## orthorhombic ordered Na0.75Li0.25I (Cmmm), Cd at the Na position (CdNa) (site 2 of 2), 1 in every 12 substituted
HSE06 results
unit-cell parameter a: 9.057 Å
b: 12.78 Å
c-axis length: 4.513 Å
doped-site bond distance d_avg, averaged over the 6 nearest neighbours: 3.255 Å
relative change in mean atomic volume: 0.941 %

## MnFe4Ni5 (P4/m)
MACE-MPA-0 (machine-learned potential) results
remark: without LO-TO splitting
highest Γ-point phonon frequency: 256 cm-1

## cubic Ti7Al (Fm-3m), neutral vacant Ti site (VTi) (next to 2 Al and 10 Ti), 32 atoms/cell
TM results
average DOS within approximately ±0.4 eV of the Fermi level: 1.438 states/eV per atom

## monoclinic CoNiPtSi3 (Pm)
PBEsol results
average DOS within approximately ±0.4 eV of the Fermi level: 0.266 states/eV per atom
mixing energy relative to CoNi2Si3 and CoPt2Si3 in the P21/m structure: 8.806 meV/atom

## TaNbN2 (Imm2)
SevenNet-l3i5 (machine-learned potential) results
remark: without LO-TO splitting
highest Γ-point phonon frequency: 484 cm-1

## CaYCuTe3 (P21/m)
r2SCAN-L results
remark: doubtful: it includes the strain energy of another functional's geometry
ΔEf: -1.29 eV per atom

## monoclinic Mg2Sn2GeO8 (C2/m), (100) surface, 10.0-Å-thick slab
PBEsol results
conduction band minimum below the vacuum level: 4.25 eV

## rhombohedral Ba2PtGa (R3m), (11-20) surface, 9.0-Å-thick slab
HISS results
remark: doubtful: it includes the strain energy of another functional's geometry
E_surf: 0.46 J m⁻²

## monoclinic PbCdOCl2 (P21/c), (010) surface, 18.1-Å-thick slab
PBEsol results
conduction band minimum below the vacuum level: 3.64 eV

## monoclinic HfSn2S4Se2 (C2/m), nanosheet, layer number N = 1
optB86b-vdW results
calculated bandgap energy: 0.45 eV

## tetragonal Nb3Au2 (I4/mmm), Sb at the Au position (SbAu), 1 in every 10 substituted
SG4 results
average DOS within approximately ±0.4 eV of the Fermi level: 0.600 states/eV per atom

## monoclinic YSeO3F (P21/m), (010) surface, 7.0-Å-thick slab
PBEsol results
valence band maximum below the vacuum level: 6.72 eV